With DFT-LDA, we obtain for Ti-doped monoclinic ZrO2 (P21/c) with 6.25% of cation sites substituted (clamped to the polar phase's (001) plane at +3% biaxial strain, in its own lowest orientation, one quasi-random Zr30Ti2O64 cell) (remark: not checked against measurements) an energy difference from the polar Pca2_1 film, E − E_film(Pca2_1) of -102.4 meV per formula unit.
Calculations on Mg-substituted m-phase ZrO2 (P21/c) with a Mg cation fraction of 3.12% and a compensating O-vacancy fraction of 1.56% (clamped to the polar phase's (001) plane at +2% biaxial strain, in its own lowest orientation, one quasi-random Zr31MgO63 cell) with r2SCAN+rVV10 (remark: not checked against measurements) yield an energy difference from the polar Pca2_1 film, E − E_film(Pca2_1) of -64.5 meV per formula unit.